{"compound": "a-In–Ga–Zn–O with cation ratio In:Ga:Zn = 1:4:1", "system": "Ga atom (neighbours O at 1.82, 1.86, 1.91 and 1.94 Å; nearest metal Ga at 3.03 Å; 3.27 Å from the defect) at interstitial H (charge +1; as a hydroxyl; nearest metals Ga at 2.4 Å, Ga at 2.4 Å, Ga at 2.8 Å, Zn at 2.9 Å and Ga at 3.0 Å)", "method": "HSE06 ΔSCF on r2SCAN geometries", "remark": "not checked against measurements; a learned potential made the glass; without the cell's charged background, about 0.2 eV higher per unit of positive charge", "Ga 2p chemical shift in binding energy, referenced to the average of all Ga sites in the defect-free film [eV]": 0.65}
{"compound": "amorphous InGaO_x (In/Ga = 1/5)", "system": "Ga atom (with a share of the trapped electrons; neighbours O at 1.84, 1.86 and 1.87 Å; nearest metal In at 2.58 Å; 1.82 Å from the defect) at an O vacancy holding one H (charge -1; as H on metal; the missing O was bonded to 1 In and 2 Ga; nearest metals Ga at 1.8 Å, In at 2.1 Å, Ga at 2.1 Å, Ga at 3.4 Å and Ga at 3.6 Å)", "method": "HSE06 ΔSCF on r2SCAN geometries", "remark": "not checked against measurements; a learned potential made the glass; metals trap two of the electrons, and in HSE06 such forms are almost never as stable as charge +1; without the cell's charged background, about 0.2 eV higher per unit of positive charge", "Ga 2p chemical shift in binding energy, referenced to the average of all Ga sites in the defect-free film [eV]": -1.27}
{"compound": "a-In–Ga–Zn–O with cation ratio In:Ga:Zn = 2:3:1", "system": "Ga atom (neighbours O at 1.82, 1.85, 1.88 and 1.89 Å; nearest metal Ga at 2.79 Å), defect-free quenched configuration #7", "method": "LAK ΔSCF on r2SCAN geometries", "remark": "not checked against measurements; a learned potential made the glass", "Ga 2p chemical shift in binding energy, referenced to the average of all Ga sites in the defect-free film [eV]": -0.46}
{"compound": "amorphous Ga-Zn oxide (Ga:Zn = 5:1)", "system": "Ga atom (with a share of the trapped electrons; neighbours O at 1.90, 1.94 and 1.95 Å; H at 2.07 Å; nearest metal Ga at 2.57 Å; 1.61 Å from the defect) at an O vacancy holding one H (charge -1; as H on metal; the missing O was bonded to 3 Ga; nearest metals Ga at 1.6 Å, Ga at 1.7 Å, Ga at 2.2 Å, Ga at 3.2 Å and Ga at 3.3 Å)", "method": "r2SCAN ΔSCF", "remark": "not checked against measurements; a learned potential made the glass; metals trap two of the electrons; without the cell's charged background, about 0.2 eV higher per unit of positive charge", "Ga 2p chemical shift in binding energy, referenced to the average of all Ga sites in the defect-free film [eV]": -0.33}